compound	symmetry	system	method	remark	ionization potential [eV]
FrCdI3	C2/m	(001) surface, 12.2 Å film	r²SCAN	-	6.12
Nb4SnSe8	F-43m, #216	(001) surface plane, thickness t = 10.5 Å	r²SCAN	-	4.83
K2CuVSe4	Fddd, #70	(100) surface plane, thickness t = 5.5 Å	r²SCAN	-	4.02
SrMg2H6	P-31m	(11-20) surface, 10.2 Å film	r²SCAN	doubtful: the cells may differ in a second way, such as a distortion that only some of them made, so their differences needn't come from the stated change	5.61
PbSnPo2	R-3m, #166	(11-20) surface plane, thickness t = 9.2 Å	r²SCAN	-	4.52
Ba2CaUO6	P21/c, #14	(010) surface plane, thickness t = 9.1 Å	LDA	-	5.00
CaMnOS	Cmc21, #36	(100) surface plane, thickness t = 7.5 Å	r²SCAN+rVV10	not the ground state; doubtful: the cells may differ in a second way, such as a distortion that only some of them made, so their differences needn't come from the stated change	3.89
KAs	P212121	(001) surface, 11.5 Å film	WC	-	1.55